Simulation summary

Formula, Space group, Case, Functional, Result
Cu6Pt5Ni3Co2, "P1, no. 1", "P1 ordered phase, 62% dissimilar pairs", r²SCAN, DOS within ~0.4 eV of EF 0.710 states/eV per atom; spin polarisation in the vicinity of the Fermi level -46.23 %; maximum local spin moment 2.102 μB; energy relative to the P1 ordering with 59% unlike pairs 4.092 meV per atom
Cu3Ta13, Amm2, -, r²SCAN, calculated VBM–CBM gap 0.00 eV